We ran r2SCAN meta-GGA on Ga at the Si position (Ga(Si)) in 3C-SiC (net charge -1 e) and found that its separation between the gallium atom and each of its 4 nearest carbon atoms is 2.00 Å and its Ga–C stretching force constant for the 4 nearest C neighbors is 8.2 eV/Å².

When a Mg substitutional (Mg(Si)) in Si (net spin moment: 3 μB for charge +1, 2 μB for charge 0) is calculated with DD-r2SCAN (remark: the spin is unsure; such values missed their lab check), the vertical emission energy for recombination of a conduction band electron with the defect in charge state +1 is 0.83 eV, the vertical photoionization energy for electron emission from charge state 0 is 1.08 eV, the vertical emission energy for radiative capture of a hole by the defect in charge state 0 is 0.07 eV and the E_abs for hole photoemission to the valence band from q = +1 (vertical) is 0.32 eV.

We ran r2SCAN+rVV10//rev-vdW-DF2 on the reaction Ni(dmap)2* + O* → Ni(CH3N(CH2)CH2CH(CH3)O)(dmap)* + OH* on Ni(111) (dmap: 1-dimethylamino-2-propoxide) (remark: this method puts whole depositions too far uphill; its magnetic state may differ from rev-vdW-DF2's) and found that its ΔE_rxn (species adsorbed separately) is -0.39 eV.

When the model's 48 As atoms bonded to two Ga and two In in the In0.5Ga0.5As in a stack of Al2O3 on the cation-terminated In0.5Ga0.5As(001) surface is calculated with PBEsol on HSE06 geometries (remark: atoms' shifts narrowly missed their lab check; one small model of the interface; the alloy is an ordered stand-in), the mean initial-state As 3d BE shift vs. the mean line inside the In0.5Ga0.5As is -0.02 eV, the minimum initial-state ΔBE(As 3d) vs. mean line in the In0.5Ga0.5As interior is -0.43 eV and the maximum initial-state As 3d binding energy shift relative to the average line inside the In0.5Ga0.5As is 0.16 eV.

When an O atom (bonded to 1 In, 1 Ga and 1 Zn; 1.97 Å from the defect) at interstitial H (charge -1; as a hydroxyl; nearest metals In at 2.6 Å, Zn at 2.7 Å, In at 2.7 Å, Ga at 3.0 Å and Ga at 3.1 Å) in a-InGaZnO4 at a low density of 4.75 g/cm³ is calculated with r2SCAN meta-GGA (remark: such values missed their lab check; a learned potential made the glass; metals trap two of the electrons, and in HSE06 such forms are almost never as stable as charge +1), the C_Q(¹⁷O) is 4.84 MHz and the quadrupole asymmetry parameter η is 0.59.

When NH2OH + SiH2(SiH3)2 → SiH2(ONH2)(SiH3) + SiH4 (in water) (solutes in molecular (undissociated) form, 1 M in pure water, implicit solvation only) is calculated with LC-ωPBE-D3(BJ)/SMD//B3LYP-D4 (remark: checked against only a few measurements), the Gibbs free energy of reaction at 25 °C is -48.2 kJ/mol.

We ran PBE0-D3(BJ)//ωB97X-D3(BJ) on an intermediate of the gas-phase reaction Hf(N(CH3)2)4 + cyclo[NHSiH2NHSiH2] → Hf(NHSiH2NHSiH2N(CH3)2)(N(CH3)2)3 (singlet, with both the old and the new bonds; second reactant: a molecular model of a silazane ring of two Si; surface modeled: silicon nitride) (remark: not checked against measurements; a structure keeps a stray imaginary mode) and found that its enthalpy relative to the separated reactants at 298 K is -77.5 kJ/mol.

When the second transition state in the aqueous cleavage of the Si-N bond of SiH2(NH2)-NHSiH3 (a cluster model of hydrogen-rich nitride or polysilazane) by water (helped by H3PO4) (3 further explicit waters, etchant at 1 mol/L, associative path; at this point: 2 H transfers) is calculated with ωB97M-V/SMD//B3LYP-D4, the Wiberg index of the scissile Si–N bond to the leaving group is 0.67, the IAO charge on the central Si atom is 1.24 e and the IAO atomic charge on the departing N atom is -1.07 e.

When the gas-phase reaction Al(CH3CH(CH3)O)I2 → Al(CH3CHO)I2 + CH3 is calculated with a collision-limit estimate on ωB97M-V//PBE0-D3(BJ) with Lindemann falloff (remark: not checked against measurements), the log₁₀ k_ub (s⁻¹), upper bound at T = 300 °C and p(N2) = 100 Pa is -14.0.

When the reaction Si-Si + HF → Si-F + H-Si of one molecule with one Si-Si bond in a-Si:H with C_H = 10 at.% (simulation cell: H12Si108) (one 2.45 Å Si–Si′ bond selected for low TS energy, attacked Si with 4 Si nearest neighbors, leaving Si′ with 4, ∠Si–Si′–Si = 102°, 114°, 118° from this bond) is calculated with transition-state theory on r2SCAN+rVV10 (remark: not checked against measurements; a learned potential made the glass; other bonds change too; some cells of the glass have a lower form; the highest of 4 saddles; a higher saddle may lie on the way; no tunnelling or back reaction), the log10(r/s⁻¹) for the per-bond rate r at 400 °C and an equilibrium gas pressure of 1 bar is 2.4 and the log10(r/s⁻¹) for the per-bond rate r at 900 °C and an equilibrium gas pressure of 1 bar is 4.1.

We ran r2SCAN-D4//ωB97X-D3(BJ) on the gas-phase dissociation MgH(NHMe) → Mg(NHMe) + H (remark: not checked against measurements) and found that its bond dissociation energy at 0 K is 2.83 eV.

When the product complex of the gas-phase reaction Si(OCH3)3(CH2CH2CH3) + Si(O)(OSiH3)3 → Si(OCH3)3(CH2CHCH3) + Si(OH)(OSiH3)3 (doublet; second reactant: a molecular model of a non-bridging oxygen, which is an Si-O radical; surface modeled: silica) is calculated with PW6B95-D3(BJ)//ωB97X-D3(BJ) (remark: not checked against measurements), the enthalpy relative to the separated reactants at 298 K is -161.0 kJ/mol.